## CrVO4-type indium orthophosphate (Cmcm)
r2SCAN+rVV10 results
magnetic moment per atom: 0.00 μ_B/atom

## orthorhombic Tl2TeSe4 (Cmcm)
r2SCAN+rVV10 results
magnetic moment per atom: 0.00 μ_B/atom

## monoclinic LiCuMnS2 (P21/m)
PBE results
magnetic moment per atom: 0.00 μ_B/atom

## orthorhombic GdCrAlB6 (Imm2)
PBE results
magnetic moment per atom: 0.00 μ_B/atom